formula, symmetry, method, result
Sc4ZrO, C2/c, r²SCAN, elastic constant (C44) 47.4 GPa; elastic constant (C55) 52.8 GPa; elastic constant (C66) 49.2 GPa; elastic constant (C15) 4.6 GPa; elastic constant (C25) 6.0 GPa; elastic constant (C35) -3.4 GPa
HfRh2Cu, Fm-3m, r²SCAN, colour CIELAB (L*) 75; colour CIELAB (a*) 5; colour CIELAB (b*) -3; colour CIELAB (C*) 6
SrMgPt2Sn, I-4m2, r²SCAN, colour CIELAB (L*) 77; colour CIELAB (a*) 7; colour CIELAB (b*) 12; colour CIELAB (C*) 14
PdAsTe4, P2/m, r²SCAN+rVV10, "electrons per atom (filled shells, Pd 4d) 9.1; band centre from the Fermi level (filled shells, Pd 4d) -3.85 eV; electrons per atom (filled shells, As 4s) 1.8; band centre from the Fermi level (filled shells, As 4s) -10.95 eV; electrons per atom (filled shells, As 4p) 3.1; band centre from the Fermi level (filled shells, As 4p) -4.35 eV"
PmTb4N5, I4/m, r²SCAN, volume 15.3 Å³ per atom
Cs2ThI5Cl, I4mm, r²SCAN+rVV10 shifted to the HSE06 gap, onset of direct absorption at 1 per μm 3.99 eV; calculated onset above band gap 0.20 eV; onset of direct absorption at 10 per μm 4.21 eV; direct absorption at 589 nm 0.00 per μm; efficiency of an ideal solar cell 0.5 μm thick by direct absorption 0.0 %
AcPd2Al3, P6/mmm, r²SCAN, permittivity at 633 nm (ε1) -4.1; permittivity at 633 nm (ε2) 22
V2RhIr5, Amm2, r²SCAN, interband ε2 (0.5 eV) 42; interband ε2 (0.75 eV) 40; interband ε2 (1 eV) 37; interband ε2 (1.25 eV) 45; interband ε2 (1.5 eV) 51; interband ε2 (2 eV) 54
Bi3Te, Pmm2, r²SCAN+rVV10, elastic constant (C44) 0.0 GPa; elastic constant (C55) 31.4 GPa; elastic constant (C66) 1.8 GPa
Ag3BS3, C2/c, r²SCAN, formation energy -0.27 eV per atom
Ti4C2S, Cmcm, r²SCAN, absorption of a small sphere in water (400 to 700 nm) 16 μm²/μm³; absorption of a small sphere in water (700 to 1350 nm) 5.6 μm²/μm³
Hf2Nb4C3As3, C2/c, r²SCAN, field gradient Vzz (Hf) -4.67 ×10²¹ V/m²; field gradient's asymmetry (Hf) 0.15; quadrupole coupling size (Hf) 381 MHz; highest NQR line (Hf) 81.4 MHz